amorphous HfO2 between Pt(111) electrodes, O atom (bonded to 1 H at 0.99 Å and 3 Hf at 2.23 to 2.66 Å; bonded to the added H; 2.8 Å into the amorphous HfO2 from the electrode's outer plane) at H on O's site (1.9 Å into the amorphous HfO2 from the electrode's outer plane) in a stack by PBEsol ΔSCF on r2SCAN geometries (remark: atoms' shifts narrowly missed their lab check; one small model of the interface; the stack has a lower, rebuilt form; includes a wider rearrangement of the stack; atoms move off their sites) -> O 1s core-level shift (CLS) referenced to the same atom in the defect-free cell 1.10 eV, initial-state component of the O 1s CLS vs. the same atom in the defect-free cell 0.79 eV, O 1s ΔBE, final-state part (with defect minus without, same atom) 0.31 eV
a-GaZnO (Ga:Zn = 2:1), Ga atom (bonded to 4 O at 1.82 to 1.87 Å), non-defective cell, melt-quench realization 5 by HSE06 on r2SCAN geometries (remark: such values missed their lab check; a learned potential made the glass; the sign means little, as η is near 1) -> ⁷¹Ga quadrupole coupling C_Q (eQV_zz/h) -10.8 MHz
amorphous Ga-Zn oxide (Ga:Zn = 5:1), O atom (neighbours Ga at 1.86 Å (which has 5 O), Ga at 1.87 Å (5 O), Ga at 2.06 Å (5 O), Zn at 2.43 Å (5 O)), defect-free, quenched sample 5, 1 eV broadening, energy scale calibrated to ZnO's measured peak by r2SCAN with half a core hole (remark: not checked against measurements; a learned potential made the glass) -> oxygen K-edge photoabsorption cross section at peak 1 of 3 0.97 Mb, oxygen K-edge photoabsorption cross section at peak 2 of 3 0.91 Mb, O K-edge NEXAFS cross section at the 3rd of 3 maxima 0.78 Mb
aqueous cleavage of the Si-O bond of Si(CH3)(OH)2-OSiH3 (a cluster model of a low-k organosilicate) by water (helped by acetic acid), microsolvated by 3 extra waters, 1 mol/L etchant, associative route, not the most favorable path found by ωB97M-V/C-PCM//B3LYP-D4 (remark: this method missed its lab check) -> overall free-energy barrier ΔG‡ (25 °C, largest climb from the reactants or any earlier minimum) 103.4 kJ/mol
partially Br-exchanged GaN(10-10) (2.0 NH2 per nm² replaced by Br), originally with one NH2 on each top Ga and one H on each top N, reaction NH2(surface) + HBr(g) → Br(surface) + NH3(g), cell area 0.99 nm² by RPBE//r2SCAN+rVV10 (remark: not checked against measurements) -> integral reaction energy at this coverage, averaged from zero coverage -1.07 eV, coverage-averaged reaction energy, 1.0 nm⁻² → this coverage -1.07 eV
SiC (F-43m, no. 216), substitutional Cr on the Si site at the Si-core 90° Shockley partial, Burgers vector 1/6⟨112⟩, line along ⟨110⟩, glide plane (111), core structure: glide set, with the double-period reconstruction, one defect per 12.3 Å of line by DFT-r2SCAN -> shortest interatomic distance from Cr in the bulk crystal (charge state 0) 1.95 Å, Löwdin charge of Cr in the bulk, charge state 0 1.10 e, Hirshfeld moment on the Cr atom in the bulk crystal (q = 0) 1.93 Bohr magnetons, V_rel in bulk (charge state 0) 2.9 Å^3
gas-phase dissociative electron attachment e⁻ + Se(NEt2)(OH) → Se(NEt2) + OH⁻ by PBE0-D3(BJ)//ωB97X-D3(BJ) (remark: not checked against measurements) -> 0 K thermochemical limit for the reaction 0.89 eV
a-InZnO (In:Zn = 1:1), Zn atom (bonded to 4 O and 1 H; to 4 O without the defect; 1.83 Å from the defect) at interstitial H (charge -1; as H on metal; nearest metals Zn at 1.7 Å, Zn at 1.8 Å, Zn at 2.8 Å, Zn at 3.1 Å and In at 3.5 Å) by DFT-r2SCAN (remark: not checked against measurements; a learned potential made the glass; usually not the lowest form at this charge; without the cell's charged background, about 0.2 eV higher per unit of positive charge; with the core hole its sign may differ) -> ΔE_B(Zn 1s, initial state) with respect to the pristine-film Zn average 0.07 eV, ΔE_B(Zn 1s, initial state) with respect to the same site in the defect-free cell -0.01 eV
amorphous InGaZnO4 (cooled at 3 K/ps), In atom (neighbours O at 2.04, 2.07, 2.09, 2.11 and 2.34 Å; nearest metal Zn at 3.04 Å; 3.65 Å from the defect) at an O vacancy holding one H (charge 0; as H on metal; the missing O was bonded to 1 In and 2 Ga; nearest metals Ga at 1.8 Å, Ga at 2.2 Å, In at 2.4 Å, In at 3.2 Å and In at 3.7 Å) by HSE06 on r2SCAN geometries (remark: a learned potential made the glass; it may ionize in a larger cell; this form is never the stable one in HSE06) -> s-channel spin population in the atom's projector augmented-wave sphere 0.007 electrons, p contribution to the atom's net spin in its projector augmented-wave (PAW) sphere 0.001 electrons, n_d↑ − n_d↓ in the atom's PAW sphere 0.000 electrons
β-Si3N4(0001) with 6.0 NH2 and 6.0 NH per nm², reaction N-H* + Ni(iPr-amd)2 → N-Ni(iPr-amd)* + HiPr-amd (first ligand exchange; iPr-amd = N,N'-diisopropylacetamidinato), 1.50 nm² cell by RPBE//r2SCAN+rVV10 (remark: r2SCAN+rVV10 missed its lab check on barriers; a higher saddle may lie on the way; a spin crossing wasn't calculated; its electronic state is in doubt; the path ends above the lowest product, and the step's own rise may be far lower) -> energetic span δE, max(E_j − E_i) with state j after state i, desorption included 2.67 eV
solid Fe(C14H14O) (C14H14O has SMILES CC(CC([O-])=C1C=CC=C1)c1cc[cH-]c1), crystalline molecular solid of P212121 symmetry, 4 formula units per primitive unit cell by PBE0-D4//rev-vdW-DF2 (remark: the same calculation in rev-vdW-DF2 missed its lab check on differences between like compounds) -> ΔE_sub (static, no vibrations) 101.8 kJ/mol, molar sublimation enthalpy Δ_subH_m(298 K) 95.8 kJ/mol, D4 vdW part of the vibrationless sublimation energy 98.9 kJ/mol
O/Ag(111) with 3.5 O atoms nm⁻² adsorbed on the originally clean surface, cell area 0.86 nm² by r2SCAN+rVV10 (remark: from a provisional projection) -> average back-bond ICOHP to Ag before surface modification (bonds that stay intact, surface Ag that receives 1 added O) -0.62 eV, bond-averaged ICOHP for intact back bonds from surface Ag with 1 added O to neighboring Ag, after modification -0.56 eV